TASK gives double perovskite tricalcium tungstate a calculated minimum vertical band gap of 4.491 eV.